Calculated properties

1. Fr5 N3 Pt3 (P-62m): r2SCAN+rVV10 L* 65, color coordinate a* 0.00, b* value 2, C*$_{ab}$ 2
2. Br12 Cd5 Zn1 (C2/m): r2SCAN+rVV10 cadmium 4d occupation number per atom 10, centre of gravity of the occupied Cd 4d states with respect to the top of the valence band -6.99 eV, zinc 3d occupation number per atom 10, centre of gravity of the occupied Zn 3d states with respect to the top of the valence band -5.38 eV, bromine 4p occupation number per atom 5.6, centre of gravity of the occupied Br 4p states with respect to the top of the valence band -1.43 eV